DFT results

When adsorbed layer of N atoms on Rh(100) (1.16 nm² surface supercell) is calculated with rev-vdW-DF2 (remark: the surface itself rearranges), the Φ at 13.8 adsorbates per nm² is 6.15 eV and the mean Bader charge per adsorbate at 13.8 per nm² is -0.71 e.
When an adlayer of OH on Al-terminated D023-ZrAl3(110) (1.47 nm² cell) is calculated with rev-vdW-DF2, the Φ at 0.7 adsorbates per nm² is 4.01 eV, the mean Bader charge per adsorbate at 0.7 per nm² is -0.94 e, the Φ at 2.0 adsorbates per nm² is 3.67 eV and the mean Bader charge per adsorbate at 2.0 per nm² is -0.95 e.
We ran rev-vdW-DF2 on an adlayer of CN on Al/Ru-terminated RuAl(110) (1.01 nm² cell) (remark: lies above a mixture of thinner and denser layers in rev-vdW-DF2) and found that its Φ at 8.9 adsorbates per nm² is 7.10 eV and its mean Bader charge per adsorbate at 8.9 per nm² is -0.84 e.
When a free-standing (110) slab, 1.3 nm thick, of cubic scandium trialuminide (Al3Sc) in Pm-3m (9 atomic layers, Al-terminated on both sides, ordered O adlayer of 4.2 atoms/nm² on the top surface) is calculated with r2SCAN meta-GGA (remark: this method missed its lab check on elements' work functions), the work function Φ averaged over both faces is 4.02 eV.
When a free-standing (110) slab, 0.66 nm thick, of tetragonal Os2Al3 in I4/mmm (thickness of 3 atomic planes) is calculated with r2SCAN meta-GGA (remark: this method missed its lab check on elements' work functions), the work function is 4.81 eV.
When a free-standing (001) slab, 1.17 nm thick, of tetragonal tantalum arsenide (TaAs) in I4_1md (8 atomic layers thick, inequivalent surfaces, Ta-terminated top covered by an ordered hydrogen overlayer at 8.4 atoms nm⁻²) is calculated with RPBE on rescaled r2SCAN geometries (remark: this method missed its lab check on elements' work functions), the work function Φ averaged over both faces is 5.01 eV.
We ran RPBE on rescaled r2SCAN geometries on a free-standing 1.12 nm thick (101) film of CuAl2 in I4/mcm (18 atomic layers, both faces Al-terminated and cut 0.34 Å above the next Cu layer, with 4.3 N atoms/nm² adsorbed in an ordered layer on the top face) (remark: this method missed its lab check on elements' work functions; partly reconstructed from the ideal cut) and found that its work function Φ averaged over both faces is 4.27 eV.
When an adlayer of CHC on Al/Cu-terminated η2-CuAl(001) (axes b < c < a) (1.23 nm² cell) is calculated with rev-vdW-DF2 (remark: the surface itself rearranges), the Φ at 4.1 adsorbates per nm² is 3.93 eV, the mean Bader charge per adsorbate at 4.1 per nm² is -1.52 e, the Φ at 5.7 adsorbates per nm² is 3.69 eV, the mean Bader charge per adsorbate at 5.7 per nm² is -1.58 e, the Φ at 8.1 adsorbates per nm² is 3.38 eV and the mean Bader charge per adsorbate at 8.1 per nm² is -1.45 e.
We ran r2SCAN meta-GGA on a free-standing (0001) slab, 0.52 nm thick, of trigonal Pd2Al3 in P-3m1 (5-atomic-layer slab, Al-terminated on both sides, unrelaxed spacing of 1.02 Å to the subsurface Pd layer) (remark: this method missed its lab check on elements' work functions) and found that its work function is 4.50 eV.
We ran RPBE//r2SCAN+rVV10 on Ag(100) slab, initially bare, with F surface coverage of 9.0 atoms per square nanometre (surface unit cell of 1.33 nm²) (remark: r2SCAN+rVV10 missed its lab check on level shifts) and found that its work function is 6.62 eV and its work-function difference, modified minus unmodified surface is 2.58 eV.
When 8.2 Cl atoms nm⁻² on initially bare CoSi2(111) ending in a Si-Co-Si trilayer (surface unit cell of 1.10 nm²) is calculated with RPBE//r2SCAN+rVV10, the work function is 5.65 eV and the work-function difference, modified minus unmodified surface is 0.60 eV.
We ran r2SCAN meta-GGA on a free-standing (110) slab, 1.16 nm thick, of cubic Al2Sc in Fd-3m (9-atomic-layer slab with two Al-terminated surfaces) (remark: this method missed its lab check on elements' work functions) and found that its work function is 4.42 eV.
We ran RPBE on rescaled r2SCAN geometries on a free-standing (111) slab, 0.35 nm thick, of cubic purple plague (AuAl2) in Fm-3m (3-atomic-layer slab, Al-terminated on both sides, unrelaxed spacing of 0.87 Å to the subsurface Au layer) (remark: this method missed its lab check on elements' work functions) and found that its work function is 4.03 eV.
When a free-standing (10-10) slab, 1.24 nm thick, of trigonal ditantalum nitride (Ta2N) in P-3m1 (14 atomic planes, both surfaces truncated at the Ta plane 0.89 Å above the next Ta plane) is calculated with r2SCAN meta-GGA (remark: this method missed its lab check on elements' work functions; magnetic here, unlike the bulk, perhaps spuriously), the work function is 4.23 eV.
When an unsupported Ø 0.66 nm nanowire with [2-1-10] axial orientation, made of trigonal Ni2Al3 in P-3m1 (10 atoms/cell, cell formula Al6Ni4) is calculated with r2SCAN meta-GGA (remark: this method missed its lab check on elements' work functions), the work function is 4.32 eV.
We ran rev-vdW-DF2//r2SCAN+rVV10 on Ru(10-10) slab, initially bare, with F surface coverage of 2.2 atoms per square nanometre (surface unit cell of 0.92 nm²) (remark: not fully relaxed; r2SCAN+rVV10 missed its lab check on level shifts; r2SCAN+rVV10's magnetism here may be an artefact) and found that its work function is 5.60 eV and its work-function difference, modified minus unmodified surface is 0.59 eV.